r2SCAN meta-GGA run on tetragonal HfCo₂Sn (space group P4/mmm, #123) finished: density of states within about 0.4 eV of the Fermi level = 0.249 states/eV per atom, spin polarisation near the Fermi level = 50.21 %, largest spin moment on one atom = 1.237 μB
r2SCAN meta-GGA run on monoclinic SnGe₁₂Si₃ (space group Pm, #6) finished: volume = 23 Å³/atom
r2SCAN meta-GGA run on monoclinic La₆SbBi₅ (space group C2/m, #12), under uniaxial strain of +1.5% in the [100] direction, other dimensions fixed finished: density of states within about 0.4 eV of the Fermi level = 0.118 states/eV per atom, energy relative to the unstrained cell = 2.142 meV/atom, uniaxial stress, positive in tension = 1.272 GPa
MS-B86bl run on trigonal InAl₃Sb₃As (space group P3m1, #156), -1% biaxial strain parallel to (112̄0) finished: volume = 29 Å³/atom